{"formula": "Al2Ti", "sg": "Cmmm, orthorhombic", "case": "substitutional Hf on the Ti site (Hf(Ti)), 1 in 12", "xc": "r²SCAN+SOC", "remark": "doubtful: it includes the strain energy of another functional's geometry", "ΔE_sub [eV]": 0.11}
{"formula": "Ta", "sg": "Im-3m", "case": "Mo substituting for Ta, 1 in 32", "xc": "GGA-PBEsol", "ΔE_sub [eV]": -0.35}
{"formula": "NiSi2", "sg": "Fm-3m", "case": "Au substituting for Ni, 1 in 8", "xc": "vdW-DF2", "remark": "doubtful: it includes the strain energy of another functional's geometry", "ΔE_sub [eV]": 2.43}
{"formula": "MoHfAs4", "sg": "Cm, monoclinic", "case": "substitutional Zn on the As site (Zn(As)) (next to 3 As, 2 Hf and 3 Mo), 1 in 24", "xc": "MACE-MPA-0 (machine-learned potential)", "ΔE_sub [eV]": 1.08}
{"formula": "Heusler AlFe2Mn", "sg": "Fm-3m, cubic", "case": "substitutional Mo on the Fe site (Mo(Fe)), 1 in 16", "xc": "GGA-PBEsol", "remark": "not the ground state", "ΔE_sub [eV]": 1.34}
{"formula": "MoWS2Te2", "sg": "P3m1, trigonal", "case": "substitutional Bi on the W site (Bi(W)), 1 in 4", "xc": "vdW-DF-cx", "remark": "doubtful: it includes the strain energy of another functional's geometry", "ΔE_sub [eV]": 3.70}
{"formula": "Ni3Pt2", "sg": "C2/m, monoclinic", "case": "substitutional Fe on the Ni site (Fe(Ni)) (site 1 of 2), 1 in 18", "xc": "GGA-PBE", "ΔE_sub [eV]": -0.42}
{"formula": "Cs2FI", "sg": "P4/mbm, tetragonal", "case": "substitutional Te on the I site (Te(I)), 1 in 8", "xc": "LDA", "remark": "doubtful: it includes the strain energy of another functional's geometry", "ΔE_sub [eV]": 2.95}
{"formula": "MgZnSnO4", "sg": "Imma", "case": "Bi substituting for Sn, 1 in 4", "xc": "GGA-PBEsol", "ΔE_sub [eV]": 2.90}
{"formula": "Al3Ga3N5P", "sg": "P3m1, trigonal", "case": "substitutional Mg on the Al site (Mg(Al)) (site 2 of 3), 1 in 9", "xc": "r²SCAN", "ΔE_sub [eV]": 0.65}
{"formula": "NaAgSc2Te2Se2", "sg": "P4/mmm", "case": "Ni substituting for Ag, 1 in 4", "xc": "PET-OMat-S (machine-learned potential)", "ΔE_sub [eV]": 0.17}
{"formula": "Sn2GeSTe2", "sg": "P3m1", "case": "Bi substituting for Ge, 1 in 4", "xc": "GGA-PBEsol", "remark": "doubtful: it includes the strain energy of another functional's geometry", "ΔE_sub [eV]": 0.41}